formula & space group & system & method & remark & result \\
\hline
YC$_{8}$ & P6/mmm & - & vdW-DF3-opt2 & - & mean density of states in a window of roughly ±0.2 eV centred on E$_{F}$ 0.190 states/eV per atom \\
cubic niobium stannide & - & ε_[001] = -1.6%, uniaxial & WC & - & mean density of states in a window of roughly ±0.2 eV centred on E$_{F}$ 1.328 states/eV per atom \\
Cr$_{5}$W & C2/m & - & r2SCAN meta-GGA & - & mean density of states in a window of roughly ±0.2 eV centred on E$_{F}$ 0.594 states/eV per atom \\
Sc$_{3}$As$_{2}$S & Immm & -1% biaxial strain parallel to (100) & DFT-LDA & doubtful: the average over energy may be far from the value at the Fermi level itself, and can even change the other way & mean density of states in a window of roughly ±0.2 eV centred on E$_{F}$ 0.290 states/eV per atom \\
TiAgAl & P6$_{3}$/mmc & - & HISS & - & mean density of states in a window of roughly ±0.2 eV centred on E$_{F}$ 0.492 states/eV per atom \\
ordered Ta$_{0.8}$Nb$_{0.2}$N & P$\bar{6}$m2 & - & DFT (PBEsol) & - & mean density of states in a window of roughly ±0.2 eV centred on E$_{F}$ 0.040 states/eV per atom; G$_{VRH}$ 253.3 GPa; VRH Young's modulus 615.1 GPa; C$_{11}$ 664.4 GPa; C$_{12}$ 212.6 GPa; C$_{13}$ 158.4 GPa \\
CaAuCuGe2 & I-4m2 & - & WC & - & mean density of states in a window of roughly ±0.2 eV centred on E$_{F}$ 0.312 states/eV per atom \\
BaAgGa$_{3}$ & I$\bar{4}$m2 & in the unit cell of BaMgGa$_{3}$ & HSE06 hybrid DFT & - & mean density of states in a window of roughly ±0.2 eV centred on E$_{F}$ 0.359 states/eV per atom \\